First-principles data

Crystal; Symmetry; System; expt.; Functional; Remark; Result
ordered Hf0.75Ti0.25Fe2; R3m, no. 160; ε_biax = +1.5% in the (10-10) plane; -; DFT (PBEsol); doubtful; ε⊥ (normal to the (10-10) plane) -1.199 %
ordered MgSn0.75Ge0.25As2; P1, no. 1; under uniaxial strain of +1% in the [001] direction; -; r2SCAN meta-GGA; -; CBM effective mass 0.10 m₀
ordered Ba1.5Sr1.25Ca0.25Mg; C2/m, no. 12; ε_biax = -1% in the (010) plane; -; DFT (PBEsol); -; calculated Eg 0.00 eV
CGe3Pb2; Cm, no. 8; at 8 GPa; -; PET-OMAD-S (machine-learned potential); -; volume 21.4 Å3/atom
Mn4Nb5Ru; P4/mmm, no. 123; ε_biax = +3% in the (001) plane; -; DFT (PBEsol); -; "total energy per atom referenced to zero strain 34.63 meV per atom; average in-plane normal stress (+ tensile, − compressive) 12.76 GPa"
HfLu2O6Sr; R-3, no. 148; ε_biax = +2% in the (0001) plane; -; HSE06+BSE; -; n(589 nm) with excitonic effects 2.032
CdCl2-type Cl2Co; -; -; ordered moment = 3.1 μB (rhombohedral, for Co, neutron diffraction); LDA+U; -; maximum site-projected spin moment 2.682 μ_B
BiBr6InLi2; R-3, no. 148; -; -; DFT (PBEsol); -; heat of formation -1.17 eV/atom
Li2MgS2Se2Si; Pm, no. 6; Pm-type order, 58% pairs of dissimilar atoms; -; DFT (PBEsol); -; "volumetric mass density 2.784 g/cm^3; mean distance to the closest neighbouring atom 2.286 angstrom; unit-cell parameter a 6.815 angstrom; unit cell dimension b 7.812 angstrom; c lattice constant 6.900 angstrom; angle β between the conventional lattice vectors a and c 110.5 degrees"
NaGaCr2O8; C2/m; +3.6% biaxial strain in the (100) plane; -; HSE06 hybrid DFT; -; volume 14.2 Å3/atom
AgAlGeS4; P1, no. 1; -; -; HSE06 hybrid DFT; -; "threshold energy for strong absorption (10 per micrometer) 3.430 eV; optical reflectance for 589 nm light 20.10 %; real refractive index (589 nm) 2.616; extinction coefficient k at 589 nm 0.144; real refractive index (193 nm) 2.542; extinction coefficient k at 193 nm 1.173"
Rb3CrH6; Fm-3m; -; -; r2SCAN meta-GGA; without LO-TO splitting; highest-frequency Γ mode without LO–TO splitting 1589 cm⁻¹
La2MgTe4; R-3m, no. 166; -; -; PET-MAD-S 1.6+D3(BJ) (machine-learned potential); -; "C44 18.62 GPa; νH 0.272"
NaHCl2; Pnnm; +3% uniaxial strain along [010]; -; SevenNet-l3i5 (machine-learned potential); -; "total energy per atom referenced to zero strain 0.884 meV per atom; axial stress under uniaxial loading (tensile positive) 0.438 GPa"
AlB2Fe2; Cmmm, no. 65; -; -; r2SCAN meta-GGA; -; longest B–neighbour distance in the first coordination sphere 1.740 angstrom
ordered Sr0.5Ca0.5PbTe2; Cmmm, no. 65; -; -; r2SCAN meta-GGA; -; total energy with respect to the P2/m-ordered phase -24.66 meV per atom
ordered BaMo0.5W0.5O3; Fm-3m, no. 225; -; -; r2SCAN meta-GGA; -; calculated Eg 0.00 eV
Cl2O2Pb2Zn; C2/m, no. 12; with the lattice vectors of Sn2ZnO2Cl2; -; r2SCAN meta-GGA; -; hole effective mass mh* harmonically averaged over directions 1.155 m₀
CuFe2Ni3; P4/mmm, no. 123; -; -; OFR2; doubtful: it includes the strain energy of another functional's geometry; heat of formation -0.03 eV/atom
Co9CuTaW; R3m, no. 160; -; -; r2SCAN meta-GGA; -; "near-Fermi-level density of states (DOS, window half-width ≈ 0.4 eV) 0.737 states/eV per atom; spin polarisation near the Fermi level -60.36 %; isotropic shear modulus μ (Hill approximation) 94.79 GPa; modulus of elasticity (Hill average) 250.5 GPa; C11 376.7 GPa; C12 205.5 GPa"
ordered Mg0.5Zn0.5Ag2SiS4; Amm2, no. 38; -; -; DFT (PBEsol); -; volume 20.6 Å3/atom
NiSi3Ti; Cmmm, no. 65; -; -; BEEF-vdW; -; near-Fermi-level density of states (DOS, window half-width ≈ 0.2 eV) 0.296 states/eV per atom
B2O9S2; C2, no. 5; ε_biax = +1.5% in the (001) plane; -; HSE06+D3; -; "longest O–neighbour distance in the first coordination sphere 1.515 angstrom; ε⊥ (normal to the (001) plane) -1.006 %"
Co3MoW2; Pmm2, no. 25; ε_biax = +1.2% in the (010) plane; -; HISS; doubtful: the k-mesh, or the interpolation on it, may be too coarse; near-Fermi-level density of states (DOS, window half-width ≈ 0.2 eV) 0.627 states/eV per atom
Kr; Fm-3m, no. 225; at 1 GPa; -; MS0; -; hole effective mass mh* harmonically averaged over directions 1.858 m₀
C18H12N4; P-1, no. 2; -; -; HSE06+D3(BJ); -; CBM effective mass 1.37 m₀
AuIn4Y5; P4/mmm, no. 123; -; -; HSE06 hybrid DFT; -; near-Fermi-level density of states (DOS, window half-width ≈ 0.2 eV) 0.357 states/eV per atom
C4H7I2NS2; Cc, no. 9; at 5 GPa; -; r2SCAN+D3(BJ); -; lowest q = 0 optical phonon frequency ν_opt (minus sign if imaginary) 49.10 cm⁻¹
O3TiZn; I4/mcm, no. 140; -; -; GLLB-SC; doubtful; hole effective mass mh* harmonically averaged over directions 1.431 m₀
NpBr3; P63/m; -; -; DFT (PBEsol); -; net spin moment 1.00 μB per atom
Au9Fe7; I4/mmm, no. 139; -; -; SevenNet-0 (machine-learned potential); not the ground state; volume 15.7 Å3/atom
Nb2Ta2W3; R-3m, no. 166; -; -; WC; -; near-Fermi-level density of states (DOS, window half-width ≈ 0.2 eV) 0.846 states/eV per atom